When a (11-20)-oriented surface of Nb-Co-Ru compound NbCoRu (P6_3/mmc) is calculated with the study of adsorption in HSE06+D4 (starting from r2SCAN's structures), the adsorption energy of oxygen from HSE06 with the D4 dispersion correction is -2.13 eV.

When the (010) surface of Ba2BeP2 (Ibam) is calculated with the study of adsorption in HSE06+D4 (starting from r2SCAN's structures), the adsorption energy of oxygen from HSE06 with the D4 dispersion correction is -0.11 eV, the adsorption energy of sulfur from HSE06 with the D4 dispersion correction is -1.68 eV and the HSE06+D4 adsorption energy difference (O minus S) is 1.57 eV.